[DFT-PBEsol] AuLi₃ (space group Pm3̄m): mass density = 5.998 g/cm^3, ⟨dNN⟩ = 2.773 Å, unit-cell parameter a = 3.921 Å, Li-site bond length averaged over the 12 nearest neighbours = 2.773 Å
[DFT (LDA)] Sc7BN8 (space group Cmmm): mass density = 4.376 g/cm^3, ⟨dNN⟩ = 2.122 Å, unit-cell parameter a = 6.131 Å, length of lattice vector b = 17.70 Å, c = 3.059 Å, B-site bond length averaged over the 6 nearest neighbours = 2.079 Å